DFT results

MgO$_{3}$Pd (R3c) by HSE06 with independent particles → electronic permittivity by independent particles on HSE06's bands 7.44, absorption coefficient at 193 nm on HSE06's bands 109.54 per μm